According to ωB97M-V//r²SCAN+rVV10, the reaction O-Co(C5H5)* + H2O → O-Co(OH)* + CpH (co-reactant's ligand exchange; following O-H* + CoCp2 → O-Co(C5H5)* + CpH; the grafted Co is bonded to one O and one OH of the surface) on α-cristobalite SiO2(101) with 4.9 single silanols per nm² (1.63 nm² cell) (remark: r2SCAN+rVV10 missed its lab check on barriers; a spin crossing wasn't calculated; its electronic state is in doubt; the reference surface isn't in its lowest form; the reference surface relaxed to a lower form) has an activation barrier (from the adsorbed state) of 1.11 eV and an overall barrier (largest rise from any state to a later one, desorption included) of 1.49 eV.
According to HSE06-D3(BJ)//r²SCAN+rVV10 with a CCSD(T) cluster correction, the reaction O-H* + MoO2Cl2 → O-MoO2Cl* + HCl (first ligand exchange) on Si(111), with one OH on each top Si atom (1.15 nm² cell) (remark: r2SCAN+rVV10 missed its lab check on barriers) has an activation barrier (from the adsorbed state) of 0.93 eV, a reverse barrier (from the adsorbed products) of 0.78 eV and an overall barrier (largest rise from any state to a later one, desorption included) of 0.93 eV.